Compound	Case	Functional	Remark	Result
CF3COOH adsorbed on amorphous SiO2 with 4.1 Si-CH3 per nm²	coverage 0.69 per nm², intact	r2SCAN+rVV10	one small patch, and a learned potential made the glass	net Bader charge of the adsorbate -0.06 e; adsorbate-induced shift of the vacuum level 0.06 eV
a-WO$_3$ with 4.1 OH/nm² (W native oxide model)	(1,3-cyclohexadiene)(p-cymene)ruthenium adsorbed, 1.46 nm² supercell	transition-state theory on HSE06-D3(BJ)//r2SCAN+rVV10	not checked against measurements; an electron probably moves on adsorption; its electronic state is in doubt; one patch of a glass that a learned potential made; the adsorbed molecule is an ion	Arrhenius activation energy of molecular desorption at 250 °C 1.10 eV; log10(k$_{des}$/s⁻¹) for molecular desorption at 150 °C 5.4; log10(k$_{des}$/s⁻¹) for molecular desorption at 250 °C 7.9; log10(k$_{des}$/s⁻¹) for molecular desorption at 350 °C 9.6; log10(k$_{des}$/s⁻¹) for molecular desorption at 450 °C 10.8
AlN(10$\bar{1}$0) with NH$_2$ and H coadsorbed one per site on all first-layer Al and N atoms respectively	band of the Al-N stretch of NH2 bonded to Al and Hf (mixed with the motion of the slab's own bonds; one mode per cell) at the reacting site after the step N-H* + Hf(NMe2)4 → N-Hf(NMe2)3* + HNMe2, cell area 0.9 nm²	rev-vdW-DF2	the product may have lower forms	average bond length for the stretching mode 1.884 angstrom
substitutional Al on Cu sites at the (112)[1$\bar{1}$0] symmetric tilt grain boundary of θ-phase CuAl$_2$	antisite coverage of 1 atom per 0.83 nm²	DFT-PBEsol	not checked against measurements; the fracture surfaces are metastable	change in interfacial cohesion per antisite atom from the Rice-Wang thermodynamic model (negative = embrittling), antisite atom staying in the site where the cleavage finds it -0.30 eV